Computed values

Task: estimate the PET-OMAD-S (machine-learned potential) result for a HfMoN$_{2}$(1 0 0) slab [Pnnm] (5.0 Å film).
Answer: surface energy γ 2.04 J/m2